Q: What does PBEsol give for Ca<sub>2</sub>MgSe<sub>3</sub>(100) surface (Immm) (8.1-Å-thick slab)?
A: The surface energy γ is 0.82 J m-2.

Task: estimate the HSE06 result for ordered Cd<sub>0.5</sub>Zn<sub>0.5</sub>GeAs<sub>2</sub> (I-4).
Answer: theoretical widest gap in the density of states around E<sub>F</sub> 0.708 eV and theoretical HOMO-LUMO gap 0.708 eV

Q: What does N12 give for vanadium at the tantalum position in Ti<sub>2</sub>TaSi<sub>6</sub> (C222) (1 out of 4)?
A: The substitutional energy is 0.15 eV.

Q: What does MACE-MPA-0 (machine-learned potential) give for NaCd<sub>2</sub>InS<sub>4</sub> (Cm)?
A: The Hill shear modulus is 12.18 GPa, the isotropic Young's modulus in the Voigt–Reuss–Hill (VRH) scheme is 33.26 GPa, the isotropic Poisson ratio (VRH) is 0.365, the speed of sound (longitudinal, polycrystalline) is 3.889 km/s, the speed of sound (shear waves, polycrystal) is 1.794 km/s and the Debye temperature from elastic constants is 200.8 K.

Q: What does MACE-MPA-0 (machine-learned potential) give for BaAg<sub>4</sub>Sb<sub>2</sub> (P4<sub>2</sub>/mnm)?
A: The cell volume per atom is 25.0 Å³/atom.

Q: What does PBEsol give for germanium at the indium position (site 1 of 4) in In<sub>4</sub>Al<sub>3</sub>P<sub>6</sub>As (R3m) (1 out of 12)?
A: The theoretical widest gap in the density of states around E<sub>F</sub> is 0.621 eV and the theoretical HOMO-LUMO gap is 0.000 eV.

Q: What does PBEsol give for U2RhC2 (I4/mmm)?
A: The cell volume per atom is 14.4 Å³/atom.

Task: estimate the r2SCAN+D3(BJ) result for oxygen at the fluorine position (site 4 of 6) in BaBi<sub>2</sub>F<sub>12</sub> (P-1) (1 out of 24) (remark: doubtful).
Answer: substitutional energy 3.33 eV